Randomly placed Ta atoms on W sites in WC (P-6m2) (2.9 per 100 lattice sites, or 6% of the W sites) was studied in DFT-PBEsol, where its root-mean-square displacement of atoms from their ideal lattice positions equals 0.01 Å and its maximum principal strain relative to the perfect crystal at equal volume, in any cell, ±2 percentage points equals 0.0 %.
Within DFT-PBEsol, a random distribution of Cu on the Ta sublattice of tantalum(IV) carbide (TaC) (Fm$\bar{3}$m) (concentration 24% on the tantalum sublattice, 12.0 per 100 sites overall) (remark: not fully relaxed) is found to have a root-mean-square displacement of atoms from their ideal lattice positions of 0.12 Å and a maximum principal strain relative to the perfect crystal at equal volume, in any cell, ±2 percentage points of 0.7 %.
Within DFT-PBEsol, a random distribution of La on the Si sublattice of lanthanum disilicide (LaSi$_{2}$) (I4$_{1}$/amd) (concentration 9% on the silicon sublattice, 6.2 per 100 sites overall) (remark: from only two cells; the lattice partly rebuilt itself on relaxing; a cell changed shape, which a film might not allow) is found to have a root-mean-square displacement of atoms from their ideal lattice positions of 0.43 Å and a maximum principal strain relative to the perfect crystal at equal volume, in any cell, ±2 percentage points of 5.2 %.
A random distribution of Ti on the Al sublattice of ruthenium monoaluminide (RuAl) (Pm$\bar{3}$m) (concentration 6% on the aluminum sublattice, 2.8 per 100 sites overall) was studied in DFT-PBEsol, where its root-mean-square displacement of atoms from their ideal lattice positions equals 0.01 Å and its maximum principal strain relative to the perfect crystal at equal volume, in any cell, ±2 percentage points equals 0.1 %.
A random distribution of Mg on the Cu sublattice of copper (Cu) (Fm$\bar{3}$m) (c = 25.0/100 per lattice site) was studied in DFT-PBEsol (remark: the lattice partly rebuilt itself on relaxing; a cell changed shape, which a film might not allow), where its root-mean-square displacement of atoms from their ideal lattice positions equals 0.27 Å and its maximum principal strain relative to the perfect crystal at equal volume, in any cell, ±2 percentage points equals 11.6 %.
Within DFT-PBEsol, a random distribution of F on the Ni sublattice of nickel monoaluminide (NiAl) (Pm$\bar{3}$m) (concentration 6% on the nickel sublattice, 2.8 per 100 sites overall) (remark: many defects may have changed form on relaxing) is found to have a root-mean-square displacement of atoms from their ideal lattice positions of 0.14 Å and a maximum principal strain relative to the perfect crystal at equal volume, in any cell, ±2 percentage points of 0.4 %.
Randomly distributed C interstitials in columbium (Nb) (Im$\bar{3}$m) (c = 6.0/100 per lattice site) was studied in DFT-PBEsol, where its root-mean-square displacement of atoms from their ideal lattice positions equals 0.18 Å, its maximum principal strain relative to the perfect crystal at equal volume, in any cell, ±2 percentage points equals 1.9 % and its mean number of niobium neighbours around an interstitial equals 6.